Calculated properties

DD-RSH-CAM run on t-ZrO2, manganese at the zirconium position (remark: this method missed its lab check) finished: highest stable charge = 2 e, lowest stable charge = -3 e
r2SCAN ΔSCF on r2SCAN+rVV10 geometries run on bare RuAl(110) surface, C atom (bonded to 3 H and Si; one of 3 alike) of intact adsorbed SiMe3Cl, surface concentration Γ = 1.00 nm⁻² (remark: not checked against measurements; at best metastable, as a reacted form is lower; the hole is probably overscreened in this small cell; a charge-transfer final state, so the main line may lie higher) finished: core-level C 1s binding-energy shift (relative to C bonded to 3 H and Si in gaseous SiMe3Cl, after adding the adsorbate-free surface's work function) = 0.02 eV, final-state (screening) part of the C 1s shift (relative to C bonded to 3 H and Si in gaseous SiMe3Cl, after adding the adsorbate-free surface's work function) = -1.11 eV
harmonic transition-state theory on r2SCAN+rVV10//rev-vdW-DF2 run on Al(CH3)2Cl(a) → Al(CH3)2(a) + Cl(a) on CoAl(110)-Al/Co (remark: the same calculation in rev-vdW-DF2 missed its lab check on barriers; it probably has a faster way to split; no saddle was found on the path; the slab's lower magnetic state isn't used) finished: log10 of the backward rate constant in s⁻¹ (300 °C, per site at unit coverages) = 10.3, log10 of the reaction probability per collision from the gas (300 °C) = 0.0
r2SCAN+rVV10 run on bare MgO(100), reaction Mg(HCOO)* + HCOOH(g) → Mg(HCOO)2* + H* (on O) at a top Mg atom (originally bonded to 5 O), 1.41 nm² cell (remark: not checked against measurements; a state may be metastable) finished: reaction energy of the ligand's uptake = -0.92 eV
transition-state theory on RPBE//r2SCAN+rVV10 run on Si(111) covered by 1 ML H (one per top Si atom), etch step (*Si)3SiH + NH3(g) → (*Si)2SiH(NH2) + *SiH (NH3 breaking the Si-Si back bond), in-plane supercell area: 1.15 nm2 (remark: r2SCAN+rVV10 missed its lab check on barriers) finished: log10 of the rate of crossing the barrier in s⁻¹ (from the gas at 1 Torr, per free site, 25 °C) = -33.0, log10 of the rate of crossing the barrier in s⁻¹ (from the gas at 1 Torr, per free site, 250 °C) = -17.8, log10 of the rate of crossing the barrier in s⁻¹ (from the gas at 1 Torr, per free site, 600 °C) = -9.6
HSE06 + one-dimensional multiphonon theory run on InGaZnO4 (P2/m, #10), tin at the gallium position next to an oxygen monovacancy, ordered-cation model, O site with local environment Ga×2, Zn×2, mean 1.99 Å, N↑ − N↓ equivalent to 1 μB at q = +2 and 0 μB at q = +1 (remark: one charge is never the lowest (negative U); the pair isn't bound at some charges; other routes probably dominate; such values missed their lab check badly, and real capture can be far faster) finished: direct multiphonon capture cross-section at 300 K (electron capture at charge +2) = 2.9e-15 cm², direct multiphonon capture cross-section at 150 K (electron capture at charge +2) = 7.4e-16 cm², direct multiphonon capture cross-section at 450 K (electron capture at charge +2) = 8.9e-15 cm², direct multiphonon capture coefficient at 300 K (electron capture at charge +2) = 6.9e-08 cm³/s, activation energy of the capture cross-section near 300 K (electron capture at charge +2) = 0.07 eV, direct multiphonon capture cross-section at 300 K (hole capture at charge +1) = 7.4e-20 cm²
rev-vdW-DF2 run on the reaction Ru(cymene)(chd)* → Ru(chd)* + cymene* on Ru(10-15), chd: 1,3-cyclohexadiene, cymene: p-cymene (remark: the barrier may be far too high, as the path may not begin at the reactant's lowest pose) finished: Ru-C distance in the transition state (breaking bond) = 3.19 Å, magnitude of the transition state's imaginary frequency (rigid slab) = 11 cm-1, net Bader charge on the adsorbate in the transition state = -0.80 e, zero-point correction to the forward barrier = -0.09 eV
r²SCAN run on cubic zinc-blende Al0.75Sc0.25N with Ti substituted on 12.5% of the cation sites and 4.17% of the cation sites left vacant for charge compensation, 0 GPa, Al28Sc12Ti6N48 quasirandom supercell, single configuration (remark: not checked against measurements) finished: lattice constant a = 4.542 Å
harmonic transition-state theory on rev-vdW-DF2 run on CH3NHC* → CH3NC* + H* on Ir(111) (remark: this method missed its lab check on barriers) finished: log10 of the forward rate constant in s⁻¹ (200 °C) = 0.2, log10 of the forward rate constant in s⁻¹ (300 °C) = 2.2, log10 of the forward rate constant in s⁻¹ (400 °C) = 3.7, log10 of the backward rate constant in s⁻¹ (300 °C, per site at unit coverages) = 3.7
transition-state theory on rev-vdW-DF2//r2SCAN+rVV10 run on bare Mo(110) slab, MoO2Cl2 adsorbed on a full inhibitor layer of HCOOH (bound by HCOOH → CHO2* + ½ H2; 7.2 per nm²), less one molecule per cell,, 1.54 nm² periodic slab model (remark: not checked against measurements; with estimated vibrations) finished: Arrhenius activation energy of molecular desorption (400 °C) = 1.59 eV, log10 of the rate constant of molecular desorption in s⁻¹ (250 °C) = 2.8, log10 of the rate constant of molecular desorption in s⁻¹ (400 °C) = 6.2, log10 of the rate constant of molecular desorption in s⁻¹ (550 °C) = 8.4
PBEsol ΔSCF on r2SCAN+rVV10 geometries run on (101)-oriented α-cristobalite SiO2 with a single-silanol surface concentration of 4.9 × 10¹⁴ cm⁻², C atom (in C8H14HfNO; bonded to 3 H and N; one of 2 alike) of the adsorbed product of the step O-Hf(C5H5)(NMe2)2* + MeOH → O-Hf(C5H5)(NMe2)(OMe)* + HNMe2 (earlier: HfCp(NMe2)3 binds at O-H and loses NMe2 as HNMe2), surface concentration Γ = 0.61 nm⁻² (remark: not checked against measurements; the product may have lower forms) finished: core-level C 1s binding-energy shift (relative to C bonded to 3 H and N in gaseous HfCp(NMe2)3) = 0.10 eV
r²SCAN run on amorphous In-Ga-Zn oxide (In:Ga:Zn = 1:4:1), O atom (neighbours Ga at 1.92 Å (which has 4 O), In at 2.15 Å (5 O), Ga at 2.18 Å (5 O), In at 2.19 Å (5 O); 2.5 Å from the defect) at an O vacancy (charge +2; the missing O was bonded to 1 In and 2 Ga; nearest metals In at 2.2 Å, Ga at 2.7 Å, Ga at 2.8 Å, In at 3.3 Å and Ga at 3.5 Å) (remark: such values missed their lab check; a learned potential made the glass; the sign means little, as η is near 1) finished: quadrupole coupling C_Q of ¹⁷O = -3.56 MHz, field-gradient asymmetry η = 0.92